First-principles data

We ran LDA on Fe9SnSi2 in Immm (remark: doubtful: it includes the strain energy of another functional's geometry) and found that its excess enthalpy over a mechanical mixture of Fm-3m Fe$_{3}$Sn and Fm-3m Fe$_{3}$Si is 22.77 meV per atom.